| Compound | Space group | System | Theory | Remark | Result |
|---|---|---|---|---|---|
| TiVP2 | Imm2 | +2.4% biaxial strain in the (010) plane | GGA-PBEsol | doubtful: the smearing may have much effect on the result | magnetic moment 0.0 μB/atom |
| Ta2IrCo5 | No. 38 | -3.6% biaxial strain in the (010) plane | GGA-PBEsol | - | a-axis length 4.014 Å; lattice parameter b 5.419 Å; lattice constant c 8.627 Å; crystal density 15.02 g cm⁻³; mean nearest-neighbour (NN) spacing 2.455 Å; min. Ta–1NN distance 2.460 Å |
| ordered Al0.75In0.25P | No. 215 | +0.5% biaxial strain in the (001) plane | GGA-PBEsol | - | m_h* (harmonic average over directions) 0.350 m₀; energy difference ΔE with respect to the unstrained lattice 0.373 meV/atom; half-trace of the in-plane stress tensor (compression negative) 0.566 GPa |
| HfVB2 | No. 31 | - | LDA | - | theoretical bandgap energy 0.0 eV |